Computed values

When TiP2Se6 in Fdd2 is calculated with r²SCAN+rVV10, the incompressibility is 13 GPa.
We ran r²SCAN+rVV10 on rhombohedral La<sub>2</sub>SnTe in R-3m and found that its incompressibility is 51 GPa.
We ran r²SCAN+rVV10 on hexagonal Y<sub>6</sub>MnAs<sub>2</sub> in P-62m and found that its incompressibility is 64 GPa.
When tetragonal ScZr<sub>2</sub>Nb in P4/mmm is calculated with r2SCAN, the incompressibility is 85 GPa.
We ran r2SCAN on rhombohedral LuCuO<sub>2</sub> in R-3m and found that its incompressibility is 136 GPa.
When monoclinic Y<sub>5</sub>Pt<sub>2</sub> in C2/c is calculated with r2SCAN, the incompressibility is 64 GPa.
We ran r2SCAN on tetragonal Ba<sub>5</sub>InGe<sub>2</sub> in I4/mcm and found that its incompressibility is 23 GPa.
We ran r2SCAN on orthorhombic CaTa<sub>2</sub>O<sub>6</sub> and found that its incompressibility is 141 GPa.